Computed values

orthorhombic Cu3La (space group Cmcm) by r2SCAN → ⟨γ⟩_Wulff 1.082 J/m^2, Wulff area ratio A_{hkl}/A_total for the dominant form 32 %, flatness of the equilibrium crystal shape 1.11, elongation of the Wulff shape 1.08, sphericity of the Wulff shape 0.95, energy of formation of a 5 nm nanocrystal 0.009 eV per atom
orthorhombic B4V3 (space group Immm) by r2SCAN → ⟨γ⟩_Wulff 3.22 J/m^2, flatness of the equilibrium crystal shape 1.055, elongation of the Wulff shape 1.07, sphericity of the Wulff shape 0.91, energy of formation of a 5 nm nanocrystal -0.653 eV per atom
NbGeAs (space group P4/nmm) by PBEsol → ⟨γ⟩_Wulff 1.41 J/m^2, Wulff area ratio A_{hkl}/A_total for the dominant form 43 %, flatness of the equilibrium crystal shape 1.189, elongation of the Wulff shape 1, sphericity of the Wulff shape 0.93, energy of formation of a 5 nm nanocrystal -0.343 eV per atom
cubic Ga16Ru7Sc6 (space group Fm-3m) by r²SCAN+rVV10 → ⟨γ⟩_Wulff 1.71 J/m^2, flatness of the equilibrium crystal shape 1, elongation of the Wulff shape 1, sphericity of the Wulff shape 0.97, energy of formation of a 5 nm nanocrystal -0.354 eV per atom
orthorhombic GeO8Ru3 (space group Immm) by PBEsol → ⟨γ⟩_Wulff 1.38 J/m^2, Wulff area ratio A_{hkl}/A_total for the dominant form 23 %, flatness of the equilibrium crystal shape 1.408, elongation of the Wulff shape 1.04, sphericity of the Wulff shape 0.92, energy of formation of a 5 nm nanocrystal -1.110 eV per atom
V2Pt3 (space group Immm) by r2SCAN → ⟨γ⟩_Wulff 2.156 J/m^2, flatness of the equilibrium crystal shape 1.01, elongation of the Wulff shape 1.04, sphericity of the Wulff shape 0.92, energy of formation of a 5 nm nanocrystal -0.367 eV per atom
monoclinic MgSc4 (space group C2/m) by r²SCAN+rVV10 → ⟨γ⟩_Wulff 1.30 J/m^2, Wulff area ratio A_{hkl}/A_total for the dominant form 19 %, flatness of the equilibrium crystal shape 1.051, elongation of the Wulff shape 1.01, sphericity of the Wulff shape 0.95, energy of formation of a 5 nm nanocrystal 0.264 eV per atom
orthorhombic Ba4BiInO8 (space group Cmmm) by PBEsol → ⟨γ⟩_Wulff 0.72 J/m^2, Wulff area ratio A_{hkl}/A_total for the dominant form 32 %, flatness of the equilibrium crystal shape 1.106, elongation of the Wulff shape 1.01, sphericity of the Wulff shape 0.91, energy of formation of a 5 nm nanocrystal -2.111 eV per atom
monoclinic B4Mo2TaV (space group Cm) by r2SCAN → ⟨γ⟩_Wulff 3.141 J/m^2, flatness of the equilibrium crystal shape 1.01, elongation of the Wulff shape 1.07, sphericity of the Wulff shape 0.93, energy of formation of a 5 nm nanocrystal -0.447 eV per atom
hexagonal GeN2Ti3 (space group P63/mmc), face: (1 0 0) by r2SCAN → ⟨γ⟩_Wulff 1.83 J/m^2, Wulff area ratio A_{hkl}/A_total for the dominant form 37 %, flatness of the equilibrium crystal shape 1, elongation of the Wulff shape 1.47, sphericity of the Wulff shape 0.93, energy of formation of a 5 nm nanocrystal -1.335 eV per atom
TiCrC2 (space group R-3m) by r2SCAN → ⟨γ⟩_Wulff 1.52 J/m^2, Wulff area ratio A_{hkl}/A_total for the dominant form 100 %, flatness of the equilibrium crystal shape 1.02, elongation of the Wulff shape 1, sphericity of the Wulff shape 0.81, energy of formation of a 5 nm nanocrystal -0.291 eV per atom
rhombohedral Ag4Pt7 (space group R-3m) by r2SCAN → ⟨γ⟩_Wulff 1.426 J/m^2, Wulff area ratio A_{hkl}/A_total for the dominant form 43 %, flatness of the equilibrium crystal shape 1.08, elongation of the Wulff shape 1, sphericity of the Wulff shape 0.91, energy of formation of a 5 nm nanocrystal 0.136 eV per atom
WC-type NV, face: (0 0 1) by PBEsol → ⟨γ⟩_Wulff 3.44 J/m^2, flatness of the equilibrium crystal shape 1, elongation of the Wulff shape 1.1, sphericity of the Wulff shape 0.96, energy of formation of a 5 nm nanocrystal -1.152 eV per atom, area fraction of {001} facets in the Wulff shape 1.4 %
trigonal C2HfTa3 (space group P3m1) by r2SCAN → ⟨γ⟩_Wulff 2.50 J/m^2, flatness of the equilibrium crystal shape 1.09, elongation of the Wulff shape 1, sphericity of the Wulff shape 0.88, energy of formation of a 5 nm nanocrystal -0.379 eV per atom
MgHg2CdTe4 (space group I-42m) by r2SCAN → ⟨γ⟩_Wulff 0.20 J/m^2, Wulff area ratio A_{hkl}/A_total for the dominant form 39 %, flatness of the equilibrium crystal shape 1.7, elongation of the Wulff shape 1, sphericity of the Wulff shape 0.85, energy of formation of a 5 nm nanocrystal -0.436 eV per atom
B2 CoGa by PBEsol → ⟨γ⟩_Wulff 1.682 J/m^2, flatness of the equilibrium crystal shape 1, elongation of the Wulff shape 1, sphericity of the Wulff shape 0.91, energy of formation of a 5 nm nanocrystal -0.172 eV per atom
trigonal OZr2 (space group P312) by PBEsol → ⟨γ⟩_Wulff 1.81 J/m^2, Wulff area ratio A_{hkl}/A_total for the dominant form 36 %, flatness of the equilibrium crystal shape 1.052, elongation of the Wulff shape 1, sphericity of the Wulff shape 0.94, energy of formation of a 5 nm nanocrystal -1.675 eV per atom
hexagonal OSc3 (space group P6322), face: (0 0 1) by PBEsol → ⟨γ⟩_Wulff 1.30 J/m^2, flatness of the equilibrium crystal shape 1, elongation of the Wulff shape 1.1, sphericity of the Wulff shape 0.96, energy of formation of a 5 nm nanocrystal -1.344 eV per atom, area fraction of {001} facets in the Wulff shape 6.1 %
tetragonal N5Ta4 (space group I4/m), face: (1 1 0) by r2SCAN → ⟨γ⟩_Wulff 1.60 J/m^2, Wulff area ratio A_{hkl}/A_total for the dominant form 60.5 %, flatness of the equilibrium crystal shape 1.02, elongation of the Wulff shape 1, sphericity of the Wulff shape 0.83, energy of formation of a 5 nm nanocrystal -1.108 eV per atom
hexagonal Nb3Se6Tl2 (space group P-62m) by r2SCAN → ⟨γ⟩_Wulff 0.28 J/m^2, Wulff area ratio A_{hkl}/A_total for the dominant form 71 %, flatness of the equilibrium crystal shape 4.67, elongation of the Wulff shape 1, sphericity of the Wulff shape 0.62, energy of formation of a 5 nm nanocrystal -0.852 eV per atom
monoclinic C5Nb5Ti (space group Cm) by PBEsol → ⟨γ⟩_Wulff 2.21 J/m^2, Wulff area ratio A_{hkl}/A_total for the dominant form 64.3 %, flatness of the equilibrium crystal shape 1.01, elongation of the Wulff shape 1.03, sphericity of the Wulff shape 0.82, energy of formation of a 5 nm nanocrystal -0.513 eV per atom
rhombohedral AlCu5Pd4 (space group R-3m) by r²SCAN+rVV10 → ⟨γ⟩_Wulff 1.93 J/m^2, flatness of the equilibrium crystal shape 1, elongation of the Wulff shape 1, sphericity of the Wulff shape 0.95, energy of formation of a 5 nm nanocrystal -0.115 eV per atom
La4SnTe3 (space group Pm-3m) by r²SCAN+rVV10 → ⟨γ⟩_Wulff 0.64 J/m^2, flatness of the equilibrium crystal shape 1, elongation of the Wulff shape 1, energy of formation of a 5 nm nanocrystal -1.464 eV per atom
trigonal HgSe2Y3 (space group P-3m1), face: (0 0 1) by r²SCAN+rVV10 → ⟨γ⟩_Wulff 0.93 J/m^2, flatness of the equilibrium crystal shape 1, elongation of the Wulff shape 1.06, energy of formation of a 5 nm nanocrystal -1.366 eV per atom, area fraction of {001} facets in the Wulff shape 0.0 %